compound, system, functional, remark, reaction energy from isolated reactants to isolated products [eV]
"unsaturated bond on a Si atom bonded to three other Si atoms, close to the interface of SiO2 on Si(001), model 3", "0.8 Å into the Si from interface 2, total charge 0, reaction: Si• + HCl → Si-Cl + H", r2SCAN+rVV10, one path at one site in one model; may include a change elsewhere in the stack; not checked against measurements, 0.94
HfO2 on SiO2 on Si(110), "Si dangling bond (backed by three Si, a centre of the Pb family) near the interface, 0.8 Å into the Si from interface 4, the lower (110) face of Si against SiO2, total charge 0, reaction: Si• + H2 → Si-H + H", HISS, one path at one site in one model; the same calculation in HSE06 missed its lab check, 1.11